crystal; system; functional; remark; ¹⁹⁷Au isotropic hyperfine coupling constant [MHz]; ¹⁹⁷Au anisotropic hyperfine coupling b (A∥ = a + 2b) [MHz]
c-silicon; Au–N defect pair (Au_Si–N_Si), charge +1, spin 1/2, about C1 symmetry, nucleus: Au with 3 Si at 2.42 to 2.44 Å, part of the defect, 2.42 Å from the atom with the most spin; PBEsol on HSE06 geometries; "transition-metal guests' couplings missed their lab check; the orbital term is left out, and may be large"; -17.2; 14.7
alpha-quartz silica; Au atom occupying a Si lattice site, charge -2, spin 1/2, about C1 symmetry, nucleus: Au with 4 O at 1.97 to 2.38 Å, part of the defect and with the most spin; PBEsol on HSE06 geometries; "transition-metal guests' couplings missed their lab check; the orbital term is left out, and may be large"; 495; 15.0
beta-silicon nitride; Au atom occupying a Si lattice site, charge +1, spin 1, about C1 symmetry, nucleus: Au with 4 N at 1.94 to 2.14 Å, part of the defect, 1.94 Å from the atom with the most spin; r2SCAN on HSE06 geometries; "transition-metal guests' couplings missed their lab check; the orbital term is left out, and may be large"; -70.8; 7.98